Sc6PtTe2 (P31m), neutral interstitial Sc, cell size N_atoms = 27 by r²SCAN+SOC => average DOS within approximately ±0.4 eV of the Fermi level 0.885 states/eV per atom
Ba2Pd4Zn3Ga (P-4m2), neutral interstitial Ga, cell size N_atoms = 30 by HSE06 hybrid DFT => average DOS within approximately ±0.4 eV of the Fermi level 0.374 states/eV per atom
TaMo3Se7Te (P1), substitutional As impurity at the Se site (site 1 of 7), 1 of 14 replaced by r²SCAN+D3(BJ) => average DOS within approximately ±0.4 eV of the Fermi level 0.439 states/eV per atom
Fe2B2O5 (P-1), neutral Fe-on-B antisite (site 1 of 2), 36-atom cell by r2SCAN meta-GGA => average DOS within approximately ±0.4 eV of the Fermi level 0.189 states/eV per atom, spin polarization around the Fermi energy -99.88 %, M_tot per cell 37 Bohr magnetons, maximum spin magnetic moment on a single atom 3.802 Bohr magnetons
WMoCrC3 (P3m1), neutral vacancy on the Cr sublattice, cell size N_atoms = 24 by BEEF-vdW (remark: doubtful: the average over energy may be far from the value at the Fermi level itself, and can even change the other way) => average DOS within approximately ±0.4 eV of the Fermi level 0.382 states/eV per atom
Ca4Pt3Ag (R-3m) by r2SCAN meta-GGA => average DOS within approximately ±0.4 eV of the Fermi level 0.303 states/eV per atom
MgFeC2O6 (R-3) by MS1 => average DOS within approximately ±0.4 eV of the Fermi level 0.278 states/eV per atom, spin polarization around the Fermi energy -100 %, maximum spin magnetic moment on a single atom 3.686 Bohr magnetons
Ti4Nb2CN5 (C2/m), substitutional O impurity at the N site (site 3 of 3), 1 of 15 replaced by vdW-DF-C09 => average DOS within approximately ±0.4 eV of the Fermi level 0.406 states/eV per atom